Simulation summary

unimolecular gas-phase decomposition of CH<sub>2</sub>FCN to CH<sub>2</sub>F + CN, parent molecule: fluoroacetonitrile by ωB97M-V//ωB97X-D3(BJ) (remark: not checked against measurements) => bond dissociation energy at 0 K 5.21 eV